At the RPBE//rev-vdW-DF2 level, conversion of adsorbed Mo((CH3)3CN)2(N(CH3)2)2 into Mo(CH3C(CH2)(CH3)N)((CH3)3CN)(N(CH3)2)2* plus adsorbed H on Mo(110), CH3 precoverage 5.7 nm⁻² (supercell area of 1.75 nm²) (remark: getting through the layer probably has a higher barrier) shows an E_TS relative to the gas-phase reactant of 5.45 eV. At the optB88-vdW//rev-vdW-DF2 level, the decomposition of HCHO* into CH2* and O* over Ru(0001) with MeCp preadsorbed at 1.9 × 10¹⁴ cm⁻² (supercell area of 1.59 nm²) (remark: the same calculation in rev-vdW-DF2 missed its lab check on clean surfaces' barriers; any barrier to entering the layer is left out) shows an E_TS relative to the gas-phase reactant of -0.62 eV.